BeGePAs in I2₁2₁2₁
functional: LDA
energy of formation: -0.22 eV per atom